orthorhombic TaTlSe$_{3}$(001) surface in Pnma, 22.1 Å film; HSE06 hybrid DFT; electron affinity 4.6 eV